DFT results

YGaSi [Imma]; r2SCAN; reflectance (450 nm): 52 %; reflectance (550 nm): 54 %; reflectance (633 nm): 53 %; reflectance (650 nm): 54 %
LaY₂Pd₄Ga₂ [C2/m]; r2SCAN; reflectance (450 nm): 39 %; reflectance (550 nm): 51 %; reflectance (633 nm): 59 %; reflectance (650 nm): 60 %
SrPdGa₆ [P4/mmm]; r2SCAN; reflectance (450 nm): 58 %; reflectance (550 nm): 58 %; reflectance (633 nm): 57 %; reflectance (650 nm): 57 %
Ba2Zn4Al3Sn [P-4m2]; r2SCAN; reflectance (450 nm): 58 %; reflectance (550 nm): 53 %; reflectance (633 nm): 57 %; reflectance (650 nm): 57 %